DFT results

H interstitial near where HfO2 meets the (0001) face of GaN, GaN side of interface 1 ((0001) Ga face, adjoining HfO2), distance 2.5 Å, bonded neighbors 1 N for charge +1 and 3 Ga for charge -1 by HSE06 (remark: one site in one model; one charge is only metastable; this method missed its lab check; includes rebonding) → vertical level above valence band of GaN (charge 0 to +1) -0.01 eV, relaxation energy after the vertical transition (charge 0 to +1) 3.80 eV, mass-weighted displacement ΔQ between the charge states (+1/0) 3.3 amu^½ Å